First-principles data

Within GGA-PBEsol, C migration along the Σ5 (210)[001] symmetric tilt grain boundary in fcc Rh (remark: the same calculation in r2SCAN missed its lab check) is found to have a ΔE_seg (reference: most stable solute site in bulk Rh, negative = segregation favored) of -1.09 eV.